At the r²SCAN level, W on Ga's site near the interface of amorphous Al2O3 on amorphous InGaZnO4 (0.5 Å into the amorphous InGaZnO4 from interface 1) (remark: one site in one model; one charge is only metastable; includes a wider rearrangement of the stack; the same calculation in HSE06 missed its lab check) shows an ε(+3/+2) − E_VBM, a-InGaZnO₄ of 2.96 eV.